UIrAl (P-62m, hexagonal) | LDA | E_f: -0.50 eV atom⁻¹
NpRh2Ge2 (I4/mmm, tetragonal), ε_[001] = +1.5%, uniaxial | LDA | density of states within about 0.2 eV of the Fermi energy: 2.074 states/eV per atom | spin polarisation near the Fermi level: 76.99 % | max. atomic spin moment m_s: 3.542 Bohr magnetons | ΔE vs. the undeformed cell: 1.979 meV/atom | applied uniaxial stress (σ > 0 for tension): 2.766 GPa
C6H12Cl2HgN4S3 (P-1, triclinic) | rVV10 (remark: doubtful: the cell isn't fully relaxed) | cell volume per atom: 12.0 Å3/atom
Ni3PdSn3 (Cm, monoclinic) | HSE06 (remark: doubtful: it includes the strain energy of another functional's geometry) | E_f: -0.23 eV atom⁻¹